Calculated properties

Task: estimate the r²SCAN result for Re3P4 in C2/m.
Answer: mean Re on-site force constant 325 N/m and mean P on-site force constant 214 N/m

Q: What does r²SCAN give for wurtzite-stannite Cu2MnSiSe4?
A: The mean Cu on-site force constant is 63 N/m, the mean Mn on-site force constant is 92 N/m, the mean Si on-site force constant is 223 N/m and the mean Se on-site force constant is 144 N/m.

Q: What does r2SCAN+U+rVV10 give for Rb2MnBr4 in I4/mmm?
A: The mean Rb on-site force constant is 21 N/m, the mean Mn on-site force constant is 76 N/m and the mean Br on-site force constant is 45 N/m.

Q: What does r2SCAN+U give for MgCrBO4 in Pnma?
A: The mean Mg on-site force constant is 170 N/m, the mean Cr on-site force constant is 415 N/m, the mean B on-site force constant is 454 N/m and the mean O on-site force constant is 313 N/m.